DFT results

Formula & Symmetry & Method & Electron effective mass m* [m0] \\
\hline
Rb2Sc2In2O7 & P-31m & r²SCAN & 0.51 \\
orthorhombic Rb$_2$LiNbS$_4$ & Fddd & r²SCAN+rVV10 & 1.70 \\
triclinic Na$_2$UW$_2$O$_{10}$ & P$\bar{1}$ & r²SCAN & 19.00 \\
monoclinic NaCe$_2$TaO$_6$ & P2$_1$/c & r²SCAN+U & 4.10 \\
monoclinic Li$_2$In$_2$GeS$_6$ & Cc & r²SCAN & 0.47 \\
Tl2PbZnF6 & R-3 & r²SCAN & 0.90 \\
Hg2CdTeSe2 & Cmc21 & HSE06 + SOC & 0.05 \\
monoclinic LaSe$_2$ & P2$_1$/c & r²SCAN+rVV10 & 0.41 \\
monoclinic BaSr(CN$_2$)Cl$_2$ & Cm & r²SCAN & 0.51 \\
tetragonal KClF$_4$ & I4/mcm & r²SCAN & 1.90 \\
triclinic Ce$_3$CI$_5$ & P$\bar{1}$ & r²SCAN+U & 5.30 \\
BiGaSnO5 & C2/c & r²SCAN & 0.86 \\
tetragonal Ba$_8$P$_4$OF$_2$ & I4/mmm & r²SCAN+rVV10 & 0.58 \\
rhombohedral CuMg$_2$Co$_3$O$_8$ & R3m & r²SCAN+U & 7.60 \\
tetragonal Mg$_{30}$CrVO$_{32}$ & P4/mmm & r²SCAN+U & 23.00 \\
monoclinic Cu$_2$ZrSe$_2$S & C2/m & r²SCAN & 0.88 \\
orthorhombic Mg$_2$(BO$_3$)F & Pnma & r²SCAN & 0.48 \\
orthorhombic Sr$_2$La$_2$O$_5$ & Cmce & r²SCAN & 1.40 \\
LiI·H2O & Pmma & r²SCAN+rVV10 & 0.47 \\
rhombohedral CaMg$_3$Br$_8$ & R$\bar{3}$m & r²SCAN+rVV10 & 0.33 \\
rhombohedral KIn$_2$AcBr$_6$ & R3 & r²SCAN+rVV10 & 1.30 \\
NaVCl2F4 & C2/m & r²SCAN & 5.90 \\
tetragonal GaMoO$_4$F & P4/nmm & r²SCAN & 1.70 \\
monoclinic SrBiCuS$_3$ & P2$_1$/m & r²SCAN & 0.51 \\